Within PBEsol, CaNi3 in R-3m is found to have a density of 5.528 g cm⁻³, a mean nearest-neighbour distance of 2.408 Å, a cell parameter a of 3.981 Å, a c of 14.19 Å and an average distance from the Ca site to its 2 nearest neighbors of 2.675 Å.